DFT results

Within r2SCAN+rVV10, an unsupported 8-cation-layer (011) slab cleaved from ferroelectric o-HfO2 (Pca21) (P ∥ c, 2 × (O → 2 F) per face, 37 Å² cell) (remark: not checked against measurements) is found to have a mean bond length in cation layer 1 (counted from the polarization's positive face) of 2.049 Å, a mean bond length in cation layer 2 (counted from the polarization's positive face) of 2.117 Å, a mean bond length in cation layer 3 (counted from the polarization's positive face) of 2.120 Å, a mean bond length in cation layer 4 (counted from the polarization's positive face) of 2.118 Å, a mean bond length in cation layer 5 (counted from the polarization's positive face) of 2.116 Å and a mean bond length in cation layer 6 (counted from the polarization's positive face) of 2.121 Å.